## BN [F-43m], Rh on B's site
DFT-HSE06 results
minimum Rh–N interatomic distance in charge state -1: 1.90 Å
Rh off-site displacement, q = -1: 0.00 Å
minimum Rh–N interatomic distance in charge state -2: 1.91 Å
Rh off-site displacement, q = -2: 0.09 Å